With r²SCAN, we obtain for Al–Ce co-doped polar o-phase Hf$_{0.5}$Zr$_{0.5}$O$_2$ (Pca2_1) with Al on 12.5% and Ce on 6.25% of cation sites, compensated by vacancies on 3.12% of O sites (σ = 0, single SQS configuration, Hf$_{13}$Zr$_{13}$Al$_4$Ce$_2$O$_{62}$) (remark: not checked against measurements) a calculated E$_{gap}$ (counting any defect levels) of 1.89 eV.
With HSE06 on r²SCAN geometries, we obtain for an O atom (bonded to 3 In and 1 Zn; 3.88 Å from the defect) at an O vacancy holding one H (charge +1; as H on metal; the missing O was bonded to 2 In and 2 Zn; nearest metals Zn at 1.9 Å, In at 2.0 Å, In at 2.4 Å, Zn at 2.5 Å and Zn at 3.8 Å) in amorphous InGaZnO4 (remark: such values missed their lab check; a learned potential made the glass) a ¹⁷O QCC (C_Q) of -2.26 MHz.